Computed values

Task: estimate the RPBE//rev-vdW-DF2 result for the elementary step SiBr2Cl2* + * → SiBr2Cl* + Cl* on tetragonal MoSi2(112) with Si termination (remark: not checked against measurements).
Answer: reaction energy (each species adsorbed separately) -1.40 eV

Task: estimate the r2SCAN-D4//ωB97X-D3(BJ) result for the gas-phase dissociative ionization e⁻ + CH2CHO → CHCHO + H⁺ + 2 e⁻ (parent molecule: vinoxy radical) (remark: not checked against measurements; a species has a lower, rearranged form).
Answer: thermochemical threshold energy at 0 K 18.15 eV

Q: What does GGA-PBEsol give for the non-close-packed step running along [11-2] on the (111) surface of nickel disilicide (Ni atom with 4 neighbours inside a radius of 2.80 Å, unreconstructed fluorite lattice, single-height step modelled by a stepped (132) surface, terraces 7.6 Å across capped by a whole Si-Ni-Si triple layer, third most favourable edge in PBEsol with chemical potentials halfway between their limits, 4-coordinate Ni as its most undercoordinated atom, 1 Si atom missing per repeat compared with the bulk and terraces)?
A: The outward displacement from the bulk site (normal to the vicinal surface) is -0.21 Å, the mean change in its bond lengths from the bulk is -4.8 % and the centre of its occupied d states (relative to the Fermi level) is -2.29 eV.

Task: estimate the PBE0-D4//rev-vdW-DF2 result for solid Ti(C7H9N)Br4 (C7H9N has SMILES Cc1cccc(C)n1) (crystalline molecular solid of C2 symmetry, 2 formula units per primitive unit cell) (remark: the same calculation in rev-vdW-DF2 missed its lab check on differences between like compounds).
Answer: static sublimation energy (no vibrations) 115.9 kJ/mol, sublimation enthalpy at 298 K 111.6 kJ/mol and D4 dispersion part of the static sublimation energy 107.6 kJ/mol